Crystal & Space group & Case & Theory & Remark & Result \\
\hline
monoclinic ZrO2 & P21/c & vacancy on O's site, threefold O site, charge +2, no free-carrier scattering, 1e20 defects/cm³, 300 K, relaxation-time approximation & PBEsol (partly with r²SCAN force constants) + T-matrix and Boltzmann transport & the same calculation in r2SCAN missed its lab check on dopants that give free carriers; the defect's scattering is probably a little low; the host's anharmonic force constants fit less well than usual; a lower structure may have been missed; this charge state may not be the stable one & phonon frequency (below which 50% of the heat is carried) 2.6 THz; phonon mean free path (below which 50% of the heat is carried) 26 nm \\
amorphous In-Ga-Zn-O (In:Ga:Zn = 5:1:3) & - & O atom (bonded to 4 In at 2.09 to 2.26 Å), no defects, quench #1 & HSE06 on r²SCAN geometries & such values missed their lab check; a learned potential made the glass & quadrupole coupling C_Q of ¹⁷O -2.29 MHz \\
gas-phase ion-pair formation e⁻ + SnH3(NMe2) → SnH3⁻ + NMe2⁺ + e⁻ & - & - & ωB97M-V//ωB97X-D3(BJ) & not checked against measurements; a ground state's spin is unsure; the ion is taken intact, though it has a lower isomer & thermochemical threshold energy at 0 K 9.47 eV \\
dissociative attachment of a free electron to IrFCl$_3$ (gas phase, products IrFCl$_2$⁻ and Cl) & - & - & r²SCAN-D4//ωB97X-D3(BJ) & not checked against measurements & thermochemical threshold energy at 0 K -0.15 eV \\
gas-phase dissociation SiCl3(NMe2)⁺ → SiCl3⁺ + NMe2 & - & - & ωB97M-V//ωB97X-D3(BJ) & not checked against measurements & dissociation energy at 0 K 3.41 eV \\
bare, unpassivated (0001) surface of the α polymorph of Al$_2$O$_3$ & - & Cl atom (bonded to Al of the surface; Cl-surface Al 2.13 Å) of the adsorbed product of the step HfCl3* → HfCl2* + Cl* (earlier: HfCl4 dissociates at its bond to Cl), coverage 0.73 × 10¹⁴ cm⁻² & r²SCAN+rVV10 & the product may have lower forms & height above the adsorbate-free surface's top heavy atom 2.6 Å \\
AlMeCl2 adsorbed on bare Rh(111) & - & molecular adsorption, coverage 1.01 nm⁻² & rev-vdW-DF2 & the same calculation in r2SCAN+rVV10 missed its lab check; counts from the monomer, though the vapour can be largely dimers & adsorption energy (negative if bound) -2.02 eV \\
MgO & Fm-3m & Ti on Mg's site, in its lowest form at each charge & DD-r²SCAN & the supercell may bias an open shell's anisotropy; not checked against measurements & slope of the formation energy with tensile biaxial strain in the (001) plane (charge 0) -66 meV/%; slope of the formation energy with tensile strain under uniaxial stress along [110] (charge 0) -31 meV/% \\
H$_3$O⁺-assisted cleavage of the Si-O bond in the HSQ model cluster SiH$_3$-OSiH$_3$ by aqueous HF & - & explicit solvation by 3 extra waters, 1 molar etchant in preassociated form, associative channel & LC-ωPBE-D3(BJ)/SMD//B3LYP-D4 & this method missed its lab check; in ωB97M-V/SMD it lies below a neighboring minimum, so is no barrier from that side & Gibbs energy of the first transition state relative to the separated reactants (Si-F forms and 2 H transfers, 25 °C) 55.0 kJ/mol; Gibbs energy of the second transition state relative to the separated reactants (H transfer, 25 °C) 50.0 kJ/mol \\
amorphous InGaZnO4 & - & O atom (bonded to 3 In and 1 Ga; to 3 In without the defect; 2.75 Å from the defect) at an O vacancy holding one H (charge -1; as H on metal; the missing O was bonded to 2 In and 1 Ga; nearest metals Ga at 2.1 Å, Ga at 2.3 Å, In at 2.6 Å, In at 2.8 Å and In at 3.5 Å) & r2SCAN meta-GGA & not checked against measurements; a learned potential made the glass; it may ionize in a larger cell; metals trap two of the electrons, and in HSE06 such forms are almost never as stable as charge +1; without the cell's charged background, about 0.2 eV higher per unit of positive charge; with the core hole its sign may differ & initial-state O 1s binding-energy shift (relative to its element's mean in the defect-free film) 0.24 eV; initial-state O 1s binding-energy shift (relative to the same atom without the defect) 0.62 eV \\
gaseous Ir(EtCp)(cod)⁺ & - & doublet, cation of: (1,5-cyclooctadiene)(ethylcyclopentadienyl)iridium & ωB97X-D3(BJ) & - & zero-point energy 8.924 eV \\
substitutional N at the O site in a-InGaZnO with In:Ga:Zn = 3:1:1 & - & O site with Zn–O = 1.91 Å and In–O = 2.02, 2.03 Å before defect formation, E$_F$ = E$_{CBM}$, chemical potentials from ½N$_2$ and ½O$_2$ & DD-PBE0 & a learned potential made the glass; not checked against measurements, and a related check on crystals missed; one site in one model & formation energy (charge +1) 5.45 eV; formation energy (charge -1) 3.82 eV \\
TaSi$_2$ & P6$_2$22 & vacancy-mediated Mo diffusion, replacing tantalum, with a tantalum-site vacancy as its partner & r2SCAN meta-GGA & not checked against measurements; an upper bound; a lower path may be missing; activation energies built on it missed their lab check & migration barrier (along [001]) 5.89 eV; upper bound on the migration barrier (in all three dimensions) 5.97 eV; top of the highest hop in which the guest moves (above the lowest guest-vacancy pair) 5.74 eV \\
aqueous species VO$_2$(C$_3$H$_2$O$_4$)(H$_2$O)⁻ & - & distorted trigonal bipyramidal, singlet, ligand bound by 2 carboxyl O; ligand, in any protonation state: malonate & B3LYP-D4/C-PCM with no outer waters & - & highest harmonic wavenumber 3808 cm-1 \\
wurtzite AlN containing 8.33 at.% scandium relative to total cations & - & (0001)-oriented film at -1% biaxial strain, single Al$_{44}$Sc$_4$N$_{48}$ special quasirandom structure & r2SCAN meta-GGA & not checked against measurements & longitudinal sound speed along c at open circuit 10.72 km/s \\
the gas-phase reaction WOI3 → WI3 + O & - & - & rev-vdW-DF2//PBE0-D3(BJ) & not checked against measurements & reaction enthalpy at 298 K 746.9 kJ/mol \\
an antiparallel bilayer of MoSe2 in AbA CbC stacking & - & sites lettered from the bottom, anions in capitals & DFT-LDA & not checked against measurements & valence band maximum relative to the vacuum above -5.408 eV; conduction band minimum relative to the vacuum above -4.167 eV \\
non-crystalline Ga$_2$O$_3$ & - & O atom (bonded to 3 Ga; 3.50 Å from the defect) at interstitial H (charge -1; as a hydroxyl; nearest metals Ga at 2.4 Å, Ga at 2.6 Å, Ga at 2.7 Å, Ga at 2.8 Å and Ga at 2.9 Å) & HSE06 on r²SCAN geometries & such values missed their lab check; a learned potential made the glass; metals trap two of the electrons, and in HSE06 such forms are almost never as stable as charge +1; includes a lasting rearrangement of the glass & quadrupole coupling C_Q of ¹⁷O 5.76 MHz \\
α-quartz SiO$_2$ & - & (C$_\text{O}$ + Al$_\text{Si}$) complex, charge +1, atom: Al with 3 O at 1.67 to 1.93 Å and 1 C at 2.00 Å, part of the defect & PBEsol ΔSCF on r²SCAN geometries & such values missed their lab check, which had only other elements & core-level Al 2p binding-energy shift (relative to Al on Si's site at charge -1) 2.61 eV \\
gaseous AlMe2(OCH2CF3)⁺ & - & doublet, rearranged, cation of: dimethyl(2,2,2-trifluoroethoxo)aluminium & ωB97X-D3(BJ) & - & shortest Al-C distance 1.929 Å; Al-O distance 1.703 Å \\
Hf$_{0.5}$Zr$_{0.5}$O$_2$ (Pca2₁) doped with Ce at 12.5% of the cation sublattice & - & stress-free, Hf$_{14}$Zr$_{14}$Ce$_4$O$_{64}$ SQS supercell, one configuration & r²SCAN+rVV10 & - & volume per cation site 34.50 Å³; mean polar displacement of the anions from their fluorite sites 0.267 Å \\
W & Im-3m & under a constant hydrostatic tension of 2 GPa, in shear on (112) along [-1-11], other stresses relaxed, stress and strain counted from the hydrostatic state & r2SCAN meta-GGA & - & strain enthalpy (at 1.4% shear strain) 1.7 meV/atom; strain enthalpy (at 3.5% shear strain) 10.2 meV/atom; strain enthalpy (at 7% shear strain) 39.4 meV/atom; strain enthalpy (at 10.5% shear strain) 84.9 meV/atom; strain enthalpy (at 14% shear strain) 143.0 meV/atom; strain enthalpy (at 17.5% shear strain) 208.2 meV/atom \\
solid C8H12Ge (SMILES C=[CH][Ge]([CH]=C)([CH]=C)[CH]=C) & - & molecular crystal, space group Pbca, 8 formula units per primitive cell, hypothetical packing copied from the Si analogue & r²SCAN+rVV10//rev-vdW-DF2 & the same calculation in rev-vdW-DF2 missed its lab check on differences between like compounds & static sublimation energy (no vibrations) 70.8 kJ/mol; sublimation enthalpy at 298 K (estimated as the static energy minus 2RT) 65.8 kJ/mol \\
IrO$_2$ & P4$_2$/mnm & migration of the F interstitial & r²SCAN+rVV10 on rescaled r²SCAN geometries & not checked against measurements & migration barrier for diffusion along [001] (without zero-point energy) 0.37 eV; migration barrier for diffusion along [001] (with zero-point energy from r2SCAN) 0.34 eV \\
a-TiO$_2$ (4.1 OH/nm²) & - & reaction Ru(acac)3 → Ru(acac)2* + acac* (Ru(acac)3 = tris(acetylacetonato)ruthenium), A = 1.46 nm² per cell & optB88-vdW//r²SCAN+rVV10 & r2SCAN+rVV10 missed its lab check on barriers; one patch of a glass that a learned potential made & transition-state energy (relative to the separated reactants) -0.25 eV \\
HfN & Fm-3m & Co migration by the vacancy mechanism, on N's site, paired with a vacancy of N, rich limits set by the pure elements or spontaneous vacancies, ignoring other compounds & optB86b-vdW on r²SCAN geometries & the same calculation in r2SCAN missed its lab check; diffusion in real samples may be far faster & activation energy of diffusion with equilibrium vacancies (Hf-rich) 2.86 eV; activation energy of diffusion with equilibrium vacancies (N-rich) 4.52 eV \\
bare Cu(111) & - & reaction [C5H7N2]* + Ru(tmm)(CO)3 → [C5H7N2]Ru(tmm)(CO)2* + CO (Ru(tmm)(CO)3 = tricarbonyl(trimethylenemethane)ruthenium) at a full inhibitor layer of 1,3-dimethylimidazol-2-ylidene (bound by IMe → C5H7N2* + ½ H2; 3.4 per nm²), 1.48 nm² cell, gas at 10 Pa & transition-state theory on optB88-vdW//r²SCAN+rVV10 & not checked against measurements; from a constrained structure, not a true saddle; with estimated vibrations & log10 of the rate constant of the reaction from the adsorbed state in s⁻¹ (250 °C) -26.0 \\
MoSi2 & I4/mmm & C11b structure, in tension along [100], other stresses relaxed & r2SCAN meta-GGA & past the first instability in r2SCAN & stiffness of the softest long-wavelength acoustic wave (at 15% tensile strain) 67.7 GPa \\
Ru(0001) with adsorbed H$_2$O & - & - & rev-vdW-DF2 & - & zero-point energy change on adsorption 0.07 eV; net Bader charge on the adsorbate 0.03 e; work function change on adsorption (one adsorbate per 1.02 nm²) -0.50 eV; highest harmonic wavenumber of the adsorbate 3609 cm-1 \\
gaseous WOCl2 & - & name: dichlorooxotungsten & PBE0-D3(BJ)//ωB97X-D3(BJ) & not checked against measurements; a ground state's spin is unsure & vertical ionization energy 9.02 eV; adiabatic ionization energy 8.71 eV; vertical electron affinity 1.81 eV; adiabatic electron affinity 1.84 eV \\
gas-phase reaction AlMe2(OtBu) → AlMe(OtBu) + Me & - & - & ωB97M(2)//PBE0-D3(BJ) & not checked against measurements & bond dissociation enthalpy at 298 K 350.7 kJ/mol \\
SiClCH2CHCH2* → CH2CHCH2* + SiCl* step on Si-terminated RhSi(011), MnP prototype, with b < a < c & - & - & harmonic transition-state theory on r²SCAN+rVV10//rev-vdW-DF2 & the same calculation in rev-vdW-DF2 missed its lab check on barriers & log10 of the forward rate constant in s⁻¹ (200 °C) 4.6; log10 of the forward rate constant in s⁻¹ (300 °C) 6.3; log10 of the forward rate constant in s⁻¹ (400 °C) 7.4; log10 of the backward rate constant in s⁻¹ (300 °C, per site at unit coverages) 7.7 \\